Calculated properties

| Crystal | Space group | Case | Functional | Remark | Result |
|---|---|---|---|---|---|
| Na₂ZnSnSe₄ | I4̄2m, #121 | external pressure of 1 GPa | r²SCAN | - | V/N 23.5 Å3/atom |
| Hf₂TiSiO₈ | P2/m, #10 | - | GGA-PBEsol | - | formation energy from the elements -3.21 eV atom⁻¹ |
| WRu₃CoSi₅ | P4mm, #99 | - | PET-OMat-S (machine-learned potential) | - | stiffness matrix element C44 83.25 GPa; Poisson's ratio (Voigt–Reuss–Hill average) 0.333; longitudinal wave velocity of the polycrystalline aggregate 6.171 km s⁻¹; polycrystalline transverse sound velocity 3.091 km s⁻¹; θD from the mean sound velocity 443.3 K |
| Ca2TiO4 | I4/mmm | - | HSE | doubtful: it includes the strain energy of another functional's geometry | formation energy from the elements -3.21 eV atom⁻¹ |
| Al6AsP5 | Cm | -1% uniaxial strain along [001] | r²SCAN | - | hole effective mass (harmonic mean over directions) 0.381 m_0; energy difference ΔE with respect to the unstrained lattice 0.907 meV atom⁻¹; σ (uniaxial, tension positive) -1.357 GPa |
| C₁₂H₁₄N₄O₂ | P2₁/c, #14 | - | r²SCAN+D3(BJ) | doubtful | effective mass of electrons 2.67 m_0 |
| Nb₃VS₈ | P6̄m2, #187 | - | r²SCAN+D3(BJ) | - | stiffness matrix element C13 10.48 GPa; stiffness matrix element C33 48.60 GPa; stiffness matrix element C44 13.35 GPa; largest local magnetic moment (spin contribution) 1.072 μB; Poisson's ratio (Voigt–Reuss–Hill average) 0.248 |
| Nb₅V₂ | R3̄m, #166 | - | r²SCAN | - | density of states N(E) averaged over approximately EF ± 0.2 eV 1.453 states/eV per atom |
| FeMg6Ge2 | P-62m | - | r²SCAN | - | formation energy from the elements 0.01 eV atom⁻¹ |
| V₄W₃ | I4/mmm, #139 | +1.2% shear, axes [110] and [001] | r²SCAN | - | mean nearest-neighbour distance 2.627 angstrom; shortest W–neighbor distance in the first coordination shell 2.615 angstrom; longest W–neighbour distance in the first coordination sphere 3.134 angstrom |
| Ru₄PdGa₅ | P4/mmm, #123 | - | PBEsol+DMFT | - | largest lasting magnetic moment of any d shell in the paramagnetic regime 0.151 μB; maximum short-time (τ = 0) d-shell moment 1.463 μB; QP mass enhancement 1.198 |
| ordered Ge₀.₁₂₅Si₀.₈₇₅ | P4̄m2, #115 | - | GFN1-xTB (tight binding) | - | softest optical mode frequency at q = 0 (negative if unstable) 88.95 cm⁻¹ |